Simulation summary

At the EAM (force field) level, CoCu5Pd3 (Imm2) shows an aggregate shear-wave velocity V_S of 1.916 km/s and a Debye temperature from elastic wave velocities of 274.5 K.